Computed values

According to PET-OMAD-S (machine-learned potential), Ir2AgRu4 (Imm2) has a V/N of 14.0 Å3/atom.
At the GGA-PBEsol level, Mn$_{2}$CrB$_{6}$ (P6/mmm, hexagonal) shows a V/N of 7.4 Å3/atom.
According to CHGNet 0.3.0 (machine-learned potential), FeSi$_{5}$ (I4/mcm, tetragonal) (-3% biaxial strain parallel to (001)) has a V/N of 12.9 Å3/atom.
At the HSE06+D3 level, Lu2S3 (R-3m) shows a V/N of 25.5 Å3/atom.
At the SevenNet-l3i5 (machine-learned potential) level, Ge2Sb2Se5 (Cm) (+0.5% uniaxial strain along [100]) shows a V/N of 27.3 Å3/atom.
At the GGA-PBEsol level, V$_{2}$AgO$_{6}$ (P-1, triclinic) shows a V/N of 13.3 Å3/atom.
According to HSE, Cu$_{8}$Sn (I4/mmm, tetragonal) has a V/N of 13.1 Å3/atom.
According to GGA-PBEsol, MgCd2Zn3Te6 (Cm) (-0.75% biaxial strain in the (010) plane) has a V/N of 30.6 Å3/atom.